polar orthorhombic (Pca21) ZrO2 with Na on 6.25% of the cation sites and compensating vacancies on 4.69% of the O sites, at zero stress, single quasirandom Zr30Na2O61 supercell without domain walls, tensor axes: 1 long axis, 3 along P (P = 0 in fluorite)
functional: LDA
remark: not checked against measurements
piezoelectric tensor component d33: -1.5 pm/V
piezoelectric tensor component d31: 2.6 pm/V
piezoelectric tensor component d32: -4.7 pm/V
piezoelectric tensor component d15: 2.6 pm/V
piezoelectric tensor component d24: 10.5 pm/V
d33,f piezo coefficient of a clamped thin film (c-axis direction): -2.31 pm/V